Si(100)-p(2×2) (clean, buckled dimers), surface Si atom (bonded to 3 Si, and to O of the adsorbate; 0.4 Å below the adsorbate-free surface's top heavy atom) beside intact adsorbed acetone, coverage 0.85 × 10¹⁴ cm⁻² by HSE06 ΔSCF on r²SCAN+rVV10 geometries → BE(Si 2p3/2) relative to E_vac of the surface prior to adsorption (single-line experimental calibration) 104.67 eV, Si 2p3/2 CLS relative to the substrate component 0.38 eV